Formula & Symmetry & Case & Functional & Remark & Result \\
\hline
Au$_{2}$MgMn & P4/mmm, #123 & - & MACE-MPA-0 (machine-learned potential) & - & cell volume per atom 17.3 Å3/atom \\
MgBe2Te3 & Cc & Au substituting for Be (site 1 of 2), 1 in 12 & DFT-r2SCAN & - & substitution energy E$_{sub}$ 1.56 eV \\
CaGeZn & P6$_{3}$/mmc, #194 & (11$\bar{2}$0) slab, 6.4 Å film & r2SCAN+rVV10 & - & surface energy γ 1.35 J m⁻² \\
ClH$_{2}$NdO$_{2}$ & P2$_{1}$/m, #11 & - & PBEsol+U+SOC & - & largest on-site spin moment 2.806 Bohr magnetons; largest magnitude of the atomic orbital moment μ$_{L}$ 1.516 Bohr magnetons \\
NaSO4 & P-1 & (001) surface, 11.5 Å film & SOGGA & doubtful: it includes the strain energy of another functional's geometry & surface energy γ 0.21 J m⁻² \\
P$_{3}$Pd$_{4}$Sr$_{2}$Zn & P$\bar{4}$m2, #115 & Cu substitutional on Pd (site 1 of 3), 1 in 16 & DFT-PBEsol & - & electronic DOS in a window of about ±0.4 eV centered on the Fermi energy 0.455 states/eV per atom \\
N$_{12}$P$_{6}$SZn$_{4}$ & I$\bar{4}$3m, #217 & Sn substitutional on P, 1 in 12 & DFT-HSE06 & - & calculated largest eigenvalue gap in the neighborhood of the Fermi level 5.044 eV; calculated E$_{LUMO}$ − E$_{HOMO}$ 0.000 eV; total magnetization of the cell 1 Bohr magnetons; largest on-site spin moment 0.090 Bohr magnetons \\
CuSr$_{2}$ & Pnma, #62 & - & MACE-MPA-0 (machine-learned potential) & - & Hill-averaged shear modulus G$_{H}$ 10.85 GPa; VRH-averaged elastic modulus E 26.43 GPa; Voigt-Reuss-Hill Poisson ratio ν$_{VRH}$ 0.218; longitudinal acoustic velocity (polycrystalline average) 2.979 km s⁻¹; speed of sound (shear waves, polycrystal) 1.788 km s⁻¹; Debye temperature from elastic constants 173.7 K \\
AgCu$_{2}$Sc$_{4}$Zn & R$\bar{3}$m, #166 & neutral Zn antisite on the Ag site, 32-atom cell, from the pure elements & r2SCAN+SOC & - & ΔE$_{f}$ -0.31 eV \\
Ti4GeN3 & P63/mmc & C substituting for N (site 1 of 2), 16.7% C & DFT-r2SCAN & - & unit-cell parameter a 3.012 angstrom; length of lattice vector c 22.75 angstrom; average distance from the dopant site to its 6 nearest neighbors 2.137 angstrom; volumetric strain based on volume per atom 0.660 % \\
SeTe$_{5}$Ti$_{2}$ & Pm, #6 & - & r2SCAN+D3(BJ) & - & cell volume per atom 26.0 Å3/atom \\
Cr$_{3}$Mo$_{4}$Ta$_{2}$V$_{2}$W$_{5}$ & I$\bar{4}$2m, #121 & - & MACE-MPA-0 (machine-learned potential) & - & bulk modulus B 309 GPa \\
KBOC & R3m, #160 & neutral vacant B site (4-fold site), 60-atom cell & r2SCAN+rVV10 & - & total magnetization of the cell 3 Bohr magnetons; largest on-site spin moment 0.546 Bohr magnetons \\
BiScZr & - & (001)-oriented film, about 8 Å thick (on the ordered crystal's own axes), with Hf for the outermost Sc & DFT-r2SCAN & - & electronic DOS in a window of about ±0.2 eV centered on the Fermi energy 1.011 states/eV per atom \\
F$_{6}$K$_{3}$Zn & I4/m, #87 & neutral Li in an interstitial position, 30-atom cell & DFT-PBEsol & - & electronic DOS in a window of about ±0.4 eV centered on the Fermi energy 0.565 states/eV per atom \\
Ba$_{2}$GaInO$_{5}$ & Cm, #8 & - & DFT-HSE06 & - & mass density 6.161 g/cc; mean NN distance 2.095 angstrom; unit-cell parameter a 11.39 angstrom; b 4.207 angstrom; length of lattice vector c 6.293 angstrom; conventional unit cell angle β 105.5 deg \\